HfRuNiZn (Pmmm)
functional: PET-OMat-S (machine-learned potential)
remark: without LO-TO splitting
highest phonon wavenumber at q = 0 (without LO–TO splitting): 235 cm^-1

YCu4Zn2 (I4/mmm), +0.75% biaxial strain in the (001) plane
functional: r2SCAN+SOC
calculated energy band gap: 0.00 eV